α-AlF3(01-12) at its sixfold site, reaction Al* + 3 F* + Hdmae(g) → Al vacancy + AlF2(dmae)(g) + HF(g) (dmae = 2-dimethylaminoethoxide) at a top Al atom (originally bonded to 6 F), 1.92 nm² cell / RPBE//r2SCAN+rVV10 (remark: r2SCAN+rVV10 missed its lab check on which materials etch) / overall reaction energy, normalized per atom removed: 2.80 eV
NiF2(110), reaction Ni* + 2 F* + 2 Zn(C2H5)2(g) → Ni vacancy + Ni(C2H5)2(g) + 2 ZnF(C2H5)(g) at a top Ni atom (originally bonded to 5 F), 1.20 nm² cell / rev-vdW-DF2//r2SCAN+rVV10 (remark: r2SCAN+rVV10 missed its lab check on which materials etch; its electronic state is in doubt) / overall reaction energy, normalized per atom removed: 2.79 eV
PdCl2 bulk in Pnnm, etch reaction PdCl2(s) + THF(g) → PdCl2(THF)(g) / HSE06-D3(BJ)//r2SCAN+rVV10 (remark: only r2SCAN+rVV10 has a lab check's verdict) / overall reaction energy, normalized per atom removed: 1.82 eV
fluorinated In2O3(111) surface of the bixbyite phase at a F coverage of 3.4 nm⁻², reaction In* + 3 F* + 3 HI(g) → In vacancy + InI3(g) + 3 HF(g) at a top In atom (originally bonded to 3 O and 3 F), 1.78 nm^2 surface supercell / HSE06-D3(BJ)//r2SCAN+rVV10 (remark: r2SCAN+rVV10 missed its lab check on which materials etch) / overall reaction energy, normalized per atom removed: 2.90 eV